Compound  Case  Theory  Remark  Mean length of the stretching bonds [Å]
α-cristobalite SiO2(101) surface with 4.9 single silanol groups per nm²  band of the Mo-O stretch of O bonded to Mo (mixed with the Si-O stretch of O bonded to Mo and Si; the lower in wavenumber of 2 such; one mode per cell) at the reacting site after the step O-MoOCl3* + H → O-MoOCl2* + HCl (earlier: MoOCl4 binds at O-H and loses Cl as HCl), 1.6 nm² supercell  rev-vdW-DF2  the product may have lower forms  1.672